Simulation summary

Task: estimate the GGA-PBEsol result for MgZnO2 (C2/m) (+1% uniaxial strain along [001]).
Answer: longest Zn bond length in the first coordination shell 2.147 Å and average strain perpendicular to the loading direction -0.258 %

Task: estimate the GGA-PBE result for ZnSn2GeO4 (Cm) (+2.4% biaxial strain in the (100) plane).
Answer: longest Zn bond length in the first coordination shell 2.073 Å and strain perpendicular to the (100) plane -0.199 %

Task: estimate the GGA-PBE result for MgCdZn$_2$O$_4$ (Pm) ((001) biaxial strain, ε = -1.6%).
Answer: longest Zn bond length in the first coordination shell 2.038 Å and strain perpendicular to the (001) plane 1.754 %

Task: estimate the GGA-PBEsol result for CdZn$_2$O$_3$ (Cm) (+1.5% strain applied along the [100] axis).
Answer: longest Zn bond length in the first coordination shell 2.023 Å and average strain perpendicular to the loading direction -0.536 %